## BaSrMgSb<sub>2</sub> [Cmc2<sub>1</sub>]
r2SCAN results
average electron effective mass: 0.30 m₀